ZrWMo2S8 [P3m1, no. 156], neutral vacancy on the S sublattice (site 8 of 8), periodic cell with 36 atoms
functional: rVV10
density of electronic states g(E) within roughly 0.4 eV on either side of the Fermi level: 0.222 states/eV per atom